DFT results

formula & space group & case & method & remark & result & experiment \\
\hline
PtAsF & - & two-dimensional structure, +3% uniaxial strain in its plane, at right angles to a shortest lattice vector, other dimensions held & DFT-PBE & doubtful & E$_{vac}$ − E$_{CBM}$ 4.12 eV & - \\
SrBaHfSnO$_6$ & P4/mmm & - & DFT (r2SCAN) & - & ΔH$_f$ -3.12 eV atom⁻¹ & - \\
GeBi$_2$STe$_3$ & - & two-dimensional structure, +4.5% uniaxial strain in its plane, at right angles to a shortest lattice vector, other dimensions held & DFT (LDA) & - & energy relative to the unstrained structure 10.50 meV/atom; uniaxial stress as force per unit width (positive for tension) 3.627 N/m & - \\
Ba$_2$ZrTiO$_6$ & P4/mmm & +0.75% biaxial strain in the (001) plane & DFT-PBE & - & electron band mass 0.66 m_e & - \\
CeNiSi$_2$ & Cmcm & - & DFT-PBE & - & theoretical density 6.233 g/cm³; mean nearest-neighbour (NN) spacing 2.501 angstrom; cell length a 4.109 angstrom; b-axis length 16.30 angstrom; unit cell dimension c 4.056 angstrom; mean distance between the cerium site and the 15 closest atoms 3.137 angstrom & density 6.12 g/cm³ (CeNiSi2 type, X-ray density, X-ray diffraction) \\
HfSi$_5$N$_8$ & Pm & - & PET-OMat-S+D3(BJ) (machine-learned potential) & - & mean atomic volume 11.4 Å³/atom & - \\
Y$_2$Sc$_3$In$_2$N$_7$ & R3m & -1% biaxial strain in the (0001) plane & DFT-PBEsol & - & electron band mass 0.42 m_e & - \\
CdI2 & - & sheet, +1.5% biaxial strain in its plane & DFT-PBEsol & - & energy relative to the unstrained structure 2.125 meV/atom; avg. in-plane σ$_{2D}$ (tension > 0) 0.510 N/m & - \\
FePt$_2$Ni$_4$ & R$\bar{3}$m & -0.8% biaxial strain in the (0001) plane & PET-OMat-S (machine-learned potential) & - & energy relative to the unstrained structure 2.579 meV/atom; direction-averaged in-plane stress σ$_{ip}$ (positive for tension) -4.186 GPa & - \\
CoPtPdNi & Cmmm & +1% uniaxial strain along [001] & SevenNet-l3i5 (machine-learned potential) & - & energy relative to the unstrained structure 0.701 meV/atom; uniaxial stress (tension positive) 1.623 GPa & - \\
V$_2$ZnAl & P4/mmm & - & SevenNet-l3i5 (machine-learned potential) & - & G$_H$ 39.10 GPa; Young's modulus (Voigt–Reuss–Hill average) 108.7 GPa; c$_{11}$ 232.0 GPa; c$_{12}$ 107.2 GPa; c$_{13}$ 149.3 GPa; c$_{33}$ 201.7 GPa & - \\
In$_3$GaP$_4$ & P$\bar{4}$3m & - & DFT-PBE & - & Poisson's ratio (Voigt–Reuss–Hill average) 0.267; calculated Vickers hardness (empirical relation) 5.261 GPa; aggregate compressional wave velocity V$_P$ 4.946 km s⁻¹; polycrystalline shear wave velocity 2.790 km s⁻¹; θ$_D$ from the mean sound velocity 316.2 K & - \\